First-principles data

## rutile tin dioxide (space group P42/mnm), sulfur dopant on an oxygen site, q = +1, S = 1/2, approximately C_2v symmetry
r2SCAN on HSE06 geometries results
remark: this charge is never the stable one
combined contribution of all oxygen atoms to the net spin magnetisation: 0.33 electrons
combined contribution of all sulfur atoms to the net spin magnetisation: 0.69 electrons
combined contribution of all tin atoms to the net spin magnetisation: -0.02 electrons

## magnesium oxide, complex of a lithium dopant on a magnesium site and a sodium dopant on a magnesium site, charge -1, spin 1/2, about Cs symmetry, nucleus: O with 4 Mg at 2.03 to 2.16 Å and 1 Na at 2.26 Å, with the most spin
PBEsol on HSE06 geometries results
remark: HSE06, which gave the structure, may spread the hole too far
Fermi contact hyperfine coupling a_iso of ¹⁷O: -14.0 MHz
¹⁷O dipolar hyperfine coupling T (A∥ = a_iso + 2T): -60.1 MHz
nuclear quadrupole coupling constant of ¹⁷O: -7.33 MHz
spin-up minus spin-down electron count in the atom's Voronoi cell: 0.405 electrons